Q: What does DFT-r2SCAN give for RbLiSeF6 (P312)?
A: The m* of holes parallel to the (001) plane is 13 m0 and the m*_h,∥c is 33 m0.

Task: estimate the r2SCAN+rVV10 result for KAgYBr6 (C2).
Answer: hole eff. mass (b direction) 3.2 m0, m_h* (12° from c*) 14 m0 and hole effective mass at 12° from the a axis 39 m0

Task: estimate the DFT-r2SCAN result for TlAgMgF6 (#102).
Answer: m* of holes parallel to the (001) plane 3.1 m0

Task: estimate the r2SCAN+rVV10 result for K4LaNp3S8 (#166).
Answer: m* of holes parallel to the (001) plane 1.1 m0 and m*_h,∥c 20 m0

Task: estimate the r2SCAN+rVV10 result for AgMg2InSe4 (Cm).
Answer: hole eff. mass (b direction) 0.30 m0 and m* of holes at 2° from the c-axis 2.8 m0

Q: What does DFT-r2SCAN give for Na2MgScF7 (#74)?
A: The a-axis hole mass m_h,a is 12 m0, the hole eff. mass (b direction) is 15 m0 and the m*_h,∥c is 27 m0.

Task: estimate the r2SCAN+rVV10 result for NaPbBiS3 (P21/m).
Answer: hole mass 11° off the bc-plane normal 0.58 m0, hole eff. mass (b direction) 1.6 m0 and m* of holes at 11° from the c-axis 2.2 m0

Q: What does r2SCAN+rVV10 give for GaPSe4 (#82)?
A: The m* of holes parallel to the (001) plane is 0.90 m0 and the m*_h,∥c is 0.63 m0.

Task: estimate the DFT-r2SCAN result for K3NdSm2O6 (#12).
Answer: a-axis hole mass m_h,a 2.1 m0, hole eff. mass (b direction) 2.2 m0 and effective mass of holes along c* 7.8 m0

Q: What does r2SCAN+rVV10 give for Na3BiCl6 (#148)?
A: The m* of holes parallel to the (001) plane is 9.1 m0 and the m*_h,∥c is 2.2 m0.

Q: What does DFT-r2SCAN give for ThB4O8 (C2/c)?
A: The hole effective mass at 19° from the a axis is 1.6 m0, the m_h* (19° from c*) is 4.6 m0 and the hole eff. mass (b direction) is 11 m0.

Task: estimate the r2SCAN+U+rVV10 result for Ag3MoCl7 (#8).
Answer: hole eff. mass (b direction) 2.3 m0, hole effective mass at 16° from the a axis 9.2 m0 and m_h* (16° from c*) 12 m0

Q: What does DFT-r2SCAN give for Li2Hg2TeO6 (#12)?
A: The hole mass 2° off [101] is 1.4 m0, the hole mass 6° off [10−1] is 6.0 m0 and the hole eff. mass (b direction) is 14 m0.

Task: estimate the r2SCAN+rVV10 result for LiMgGa2Br5 (#36).
Answer: a-axis hole mass m_h,a 0.65 m0, m*_h,∥c 0.95 m0 and hole eff. mass (b direction) 2.1 m0

Q: What does r2SCAN+rVV10 give for AuS2O6F2 (#2)?
A: The hole mass 2° off [1−10] is 7.2 m0.

Q: What does r2SCAN+rVV10 give for Rb3FeS3 (#64)?
A: The hole eff. mass (b direction) is 4.5 m0, the m*_h,∥c is 14 m0 and the a-axis hole mass m_h,a is 41 m0.

Task: estimate the r2SCAN+rVV10 result for KHgPuS3 (#63).
Answer: m*_h,∥c 2.0 m0 and a-axis hole mass m_h,a 6.5 m0

Q: What does r2SCAN+rVV10 give for RbInO (C2/m)?
A: The hole eff. mass (b direction) is 0.60 m0, the m_h* (5° from c*) is 0.85 m0 and the hole effective mass at 5° from the a axis is 2.5 m0.

Task: estimate the r2SCAN+rVV10 result for wurtzite-stannite Ag2HgSnS4.
Answer: a-axis hole mass m_h,a 0.31 m0, m*_h,∥c 1.8 m0 and hole eff. mass (b direction) 2.0 m0

Task: estimate the DFT-r2SCAN result for BaCaTaN3 (#63).
Answer: m*_h,∥c 0.47 m0, a-axis hole mass m_h,a 0.83 m0 and hole eff. mass (b direction) 4.8 m0

Task: estimate the DFT-r2SCAN result for In2Ga3P3S3 (#25).
Answer: a-axis hole mass m_h,a 0.48 m0 and m*_h,∥c 4.0 m0

Q: What does r2SCAN+rVV10 give for RaH2Cl4 (#70)?
A: The a-axis hole mass m_h,a is 3.6 m0, the m*_h,∥c is 4.8 m0 and the hole eff. mass (b direction) is 5.1 m0.

Task: estimate the r2SCAN+rVV10 result for LiAg2BrCl2 (#36).
Answer: m*_h,∥c 1.8 m0, a-axis hole mass m_h,a 2.9 m0 and hole eff. mass (b direction) 6.7 m0

Task: estimate the DFT-r2SCAN result for MgCd2TeO6 (#14).
Answer: hole effective mass at 13° from the a axis 1.9 m0, hole eff. mass (b direction) 2.9 m0 and m_h* (13° from c*) 5.2 m0

Task: estimate the DFT-r2SCAN result for Cm2H4Se (R-3m).
Answer: m* of holes parallel to the (001) plane 0.30 m0 and m*_h,∥c 5.8 m0

Task: estimate the r2SCAN+rVV10 result for Cs2SiTeSeS (#12).
Answer: hole eff. mass (b direction) 0.62 m0, m* of holes at 9° from the c-axis 1.4 m0 and hole mass 9° off the bc-plane normal 3.4 m0

Q: What does r2SCAN+rVV10 give for CsYGeS3 (#11)?
A: The hole eff. mass (b direction) is 0.40 m0, the hole effective mass along [101] is 1.7 m0 and the hole mass 14° off [10−1] is 47 m0.

Task: estimate the DFT-r2SCAN result for LiCuP2O6 (#15).
Answer: m*_h,∥c 4.1 m0, hole eff. mass (b direction) 5.7 m0 and hole effective mass perpendicular to the bc plane 6.0 m0

Q: What does r2SCAN+rVV10 give for Rb2AcPuS4 (#10)?
A: The hole eff. mass (b direction) is 2.6 m0, the hole effective mass at 2° from the a axis is 5.5 m0 and the m_h* (2° from c*) is 30 m0.

Q: What does DFT-r2SCAN give for CuZn2TeO6 (#14)?
A: The hole eff. mass (b direction) is 4.4 m0, the hole effective mass at 9° from the a axis is 5.4 m0 and the m_h* (9° from c*) is 22 m0.

Task: estimate the DFT-r2SCAN result for TlY2F7 (#65).
Answer: hole eff. mass (b direction) 4.9 m0, m*_h,∥c 6.2 m0 and a-axis hole mass m_h,a 12 m0

Task: estimate the r2SCAN+rVV10 result for Tl2PdI2Cl4 (#12).
Answer: hole mass 7° off the bc-plane normal 0.096 m0, m* of holes at 7° from the c-axis 7.2 m0 and hole eff. mass (b direction) 12 m0